Simulation summary

| Compound | Space group | Case | Functional | Remark | Result |
|---|---|---|---|---|---|
| cubic In2O3 | - | pair made of a zinc atom occupying an indium lattice site and a zinc atom occupying an indium lattice site (ZnIn–ZnIn), charge -1, spin 1/2, on the In site with 6 O at a mean 2.18 Å and the In site with 6 O at a mean 2.19 Å, about C1 symmetry, nucleus: In with 6 O at 2.14 to 2.21 Å, 3.97 Å from the atom with the most spin | HSE06 | this charge is never the stable one | indium-115 quadrupole coupling constant eQV_zz/h 167 MHz; electric field gradient asymmetry parameter 0.35; spin density integrated over the atom's Voronoi cell 0.000 electrons; s-orbital spin population in the atom's PAW sphere -0.002 electrons; atomic d spin population ρd (PAW sphere) 0.001 electrons |
| InGaZnO4 | P2/m, monoclinic | pair made of a lithium atom occupying a zinc lattice site and a tungsten atom occupying an indium lattice site (LiZn–WIn), Ga and Zn ordered in rows, charge 0, spin 1, on the In site with 6 O at a mean 2.19 Å, about C1 symmetry, nucleus: In with 6 O at 2.14 to 2.23 Å, 3.33 Å from the atom with the most spin, mean of 2 alike | PBEsol on HSE06 geometries | sensitive to the k-mesh | indium-115 quadrupole coupling constant eQV_zz/h 149 MHz; spin density integrated over the atom's Voronoi cell 0.025 electrons |